Simulation summary

Compound, Symmetry, Method, Average volume per atom [Å³/atom]
BaSrPd₂Al₄, "Amm2, orthorhombic", r2SCAN, 23.6